Computed values

Compound  Symmetry  System  Method  Remark  Result
baddeleyite-type HfO2  -  H_i center, in the growth that favours it most, with chemical potentials relative to the elements of -0.71 eV for H  r²SCAN with HSE06 band edges  a lower state may be missing; not checked against measurements  defect formation energy at the valence band maximum (q = +1) -1.81 eV; defect formation energy at the valence band maximum (q = -1) 6.00 eV; formation energy ΔEf with the Fermi level at the center of the bandgap 1.03 eV
HfO2/SiO2 on Si0.75Ge0.25(001) strained to Si  -  Si atom (bonded to 2 Ge at 2.40 Å and 1 Si at 2.40 Å; 0.0 Å from the defect's centre; 0.3 Å into the Si0.75Ge0.25 from the Si0.75Ge0.25/SiO2 interface at the channel's lower face) at a Si dangling bond (backed by two Ge and one Si) (charge -1; 0.3 Å into the Si0.75Ge0.25 from the Si0.75Ge0.25/SiO2 interface at the channel's lower face) in a stack  HSE06  one small model of the interface; the alloy is an ordered stand-in  IAO partial charge on Si in the ground state -0.28 e
monoclinic Al7InN8  Cm  Ti_Al center, an ordered alloy, on the 4b site with 4 N neighbours at a mean 1.90 Å  DD-RSH-CAM  this method missed its lab check on levels  zero-phonon line energy E_ZPL for capture of a hole by the defect with charge 0 3.57 eV; reorganisation energy λ for hole capture by a centre of charge 0 0.89 eV; average phonon energy for hole capture in charge state 0 85 meV; lower bound on the Huang–Rhys factor S for hole capture in charge state 0 10.5; classical hole capture barrier (q = 0) 2.02 eV; Eem (radiative h⁺ capture, initial charge 0) 2.68 eV
Hf0.5Zr0.5O2 (polar orthorhombic Pca2₁) doped with Lu on 12.5% of the cation sublattice and charge-balanced by vacancies on 3.12% of O sites  -  stress-free, one quasi-random Hf14Zr14Lu4O62 cell  HSE06  not checked against measurements  BH 203 GPa; VRH shear modulus 91 GPa
gaseous BBr2I  -  name: dibromoiodoborane  r²SCAN-D4//ωB97X-D3(BJ)  not checked against measurements  electron affinity (vertical) 0.67 eV; adiabatic electron affinity (EA_a) 1.19 eV; anion VDE 2.06 eV
AlN  -  C_N-Vac_N pair, charge +2, atom: C with 4 Al at 1.85 to 1.94 Å, part of the defect  r²SCAN ΔSCF  such values missed their lab check  C 1s binding energy minus that of carbon substituting for nitrogen in charge state -1 1.96 eV; initial-state component of the C 1s XPS chemical shift, referenced to carbon substituting for nitrogen in the -1 charge state 2.22 eV; final-state relaxation contribution to the C 1s BE shift (reference: C on the N sublattice at charge -1) -0.26 eV
a shorted capacitor of wurtzite AlN (0001) between Hf-ended HfN(111) electrodes  -  8 cation planes thick, rock-salt HfN strained to fit the film, abrupt single-domain model, at the interface that the polarization points toward  r²SCAN+rVV10  not checked against measurements  d_int (last cation plane of the film to first plane of the electrode) 2.40 Å; first-layer buckling of the electrode 0.00 Å; net charge of the nearer electrode half by Bader partitioning, normalised to interface area 3.40 e/nm²; average Bader charge of the film's outermost N atoms -2.42 e; maximum protrusion of film nitrogen beyond the film's outermost cations -0.63 Å
the gas-phase dissociation ZrCl4(C2H4)⁺ (in loosely held pieces) → ZrCl3(C2H4) + Cl⁺  -  -  ωB97M-V//ωB97X-D3(BJ)  not checked against measurements; DFT may falsely share the charge between the ion's pieces  dissociation energy at 0 K 7.26 eV
amorphous In-Ga-O with In:Ga = 1:5  -  H atom (no metal; nearest O at 2.12 and 2.59 Å) with the most spin in its sphere at interstitial H (charge 0; as unbonded H; nearest metals Ga at 2.2 Å, Ga at 2.9 Å, Ga at 3.0 Å, Ga at 3.1 Å and Ga at 3.1 Å)  LAK on r²SCAN geometries  a learned potential made the glass; this form is never the stable one in HSE06  isotropic hyperfine coupling a_iso(¹H) 1237 MHz; principal ¹H hyperfine coupling constant of least magnitude 1232 MHz; intermediate-magnitude principal value of the ¹H hyperfine tensor 1236 MHz; ¹H HFCC (largest-magnitude principal component) 1243 MHz
porous OSG (SiCOH) network of composition Si27C18O45H54 with three Si atoms for every two methyl groups  -  one Cl2 molecule  r²SCAN+rVV10  not checked against measurements; the glass is a bond-switching model; for the intact gas, which may also react with the glass; in some cells what the saddle joins is unconfirmed, or one of the path's saddles is unconfirmed, so the barrier may be too low, or the top is approximate, as no saddle converged, or a lower path may be missing, or the barrier is only a lower bound for its path  median of ETS − E_gas for permeation over 5 cells (TS: highest point of the easiest path through the glass, gas: free-gas reference state) -0.27 eV; activation energy for permeation with ZPE correction (peak of the most favourable route through the glass, measured from the free gas, median across 5 cells) -0.26 eV; median diffusion activation energy ED (5 cells, maximum along the most favourable pathway through the glass, measured from the most stable site) 0.18 eV; diffusion activation barrier ED with zero-point vibrational energy (deepest well to the highest point on the easiest path through the amorphous matrix, median for 5 cells) 0.19 eV
rutile-structured TiO2 with 2 gallium substituted for titanium and 1 missing oxygen atom per 8 formula units  -  lowest arrangement found, (110) film at -2% biaxial strain, space group Cm  r²SCAN+rVV10  not checked against measurements; for one orientation of the dopants  effective coordination number (ECN) of titanium 5.5; maximum atomic displacement of Ti relative to its ideal position 0.32 Å; maximum atomic displacement of O relative to its ideal position 0.20 Å
hexagonal TaN  P-6m2  freestanding 0.72 nm thick membrane with (0001) surface orientation, made, 5 atomic layers, both faces Ta-terminated, with 6.7 O atoms/nm² adsorbed in an ordered layer on the top face, 300 K, current along [11-20]  RPBE on rescaled r²SCAN geometries  not checked against measurements; a slightly lower magnetic state may exist  width-normalized ballistic conductance at ΔEF = -0.2 eV 8.28 G₀/nm; width-normalized ballistic conductance at ΔEF = -0.1 eV 8.35 G₀/nm; width-normalized ballistic conductance at ΔEF = +0.1 eV 6.46 G₀/nm; width-normalized ballistic conductance at ΔEF = +0.2 eV 5.31 G₀/nm